Computed values

Within r²SCAN, orthorhombic BaPbHf2Ge3O12 in P212121 is found to have a bulk modulus B_0 of 52 GPa.
Within r²SCAN, cubic MgAgP in P-43m is found to have a bulk modulus B_0 of 81 GPa.
hexagonal InSiPS in P63mc (start: r²SCAN, carriers: electrons) was studied in G0W0 from r2SCAN, with spin-orbit coupling where it matters, averaged at 300 K, over all directions, where its average electron effective mass m_e* from G0W0 equals 0.40 m_0.
Within HSE, rhombohedral SrCd3O4 in R-3m is found to have a calculated lowest direct bandgap of 1.91 eV, a ρ of 7.30 g/cm³ and a formation energy ΔE_cp relative to the most competing phases of 25 meV per atom.
Within r²SCAN, orthorhombic C19H52Br in Pmm2 is found to have a difference in %R between polarizations (λ = 633 nm) of 76 points.
Within r2SCAN+rVV10, monoclinic Cs3Ag2GaS4 in P21/c (temperature: 300) is found to have a κ_L,c(300 K) from DFT (r2SCAN) + phonon BTE of 0.26 W/m-K.
Within r2SCAN with the gap of HSE06, with independent particles, orthorhombic CaBeTi2O6 in Pmc21 is found to have a highest principal refractive index n_max (λ → ∞) of 2.18 and a WDD single-effective-oscillator energy E_o of 7.9 eV.
rhombohedral CdGe6Si2S in R3m was studied in r²SCAN, where its formation energy equals -0.1 eV atom⁻¹.
trigonal CdZnSe2 in P3m1 (carriers: electrons) was studied in PBEsol, with the gap widened to HSE06's, where its ε_∞ (scissor-corrected to the HSE06 gap) equals 6.4 and its static relative permittivity ε_r with the bandgap opened to match HSE06 equals 9.8.
Within a calculation of effective masses (r2SCAN on HSE06's structure, without spin-orbit coupling), Zn5Se3Cl4 in C2/m is found to have a DOS effective mass of electrons m_de of 0.30 m_0, a valence-band DOS effective mass of 2.41 m_0, an average hole effective mass of 0.81 m_0, a minimum CB to CB+1 separation ΔE_min around the CBM of 0.24 eV, an electron effective mass in the lightest direction of 0.26 m_0 and an electron effective mass in the heaviest direction of 0.41 m_0.
Cs2CdSn in P42/m was studied in r2SCAN+rVV10, where its mean atomic volume equals 46 Å³/atom.
triclinic Ag6Cd3Sb4Se9S3 in P1 was studied in Boltzmann equation in r2SCAN, where its Wigner coherence term as a fraction of the total lattice thermal conductivity at 300 K (r2SCAN, Boltzmann transport) equals 35.79 %, its κ_L anisotropy (max/min) at 300 K from the r²SCAN phonon BTE equals 1.14, its 300 K lattice thermal conductivity (LTC) in the lowest-κ direction from r2SCAN Boltzmann transport calculations equals 0.41 W/m-K, its mean relative phonon linewidth at 300 K (BTE, r2SCAN) equals 6.69 % and its κ_l,avg at T = 300 K (r²SCAN) equals 0.44 W/m-K.